Calculated properties

## O vacancy in amorphous In–Ga–O with a cation ratio In:Ga of 1:2, S3 (180-atom structural model)
DD-PBE0 + transition-state theory with r²SCAN prefactors results
remark: a learned potential made the glass; not checked against measurements; the highest saddle's energy is only estimated
activation energy of the defect's diffusivity (charge +2, 100 to 400 °C): 1.04 eV
log10 of the diffusivity's Arrhenius prefactor in cm²/s (charge +2, 100 to 400 °C): -0.8

## hydrogen interstitial defect in amorphous In-Ga-Zn oxide of metal composition In:Ga:Zn = 2:3:1, average over samples
HISS + transition-state theory with r²SCAN prefactors results
remark: a learned potential made the glass; the activation energy is too high, to judge by measurements
activation energy of the defect's diffusivity (charge +1, 100 to 400 °C): 1.44 eV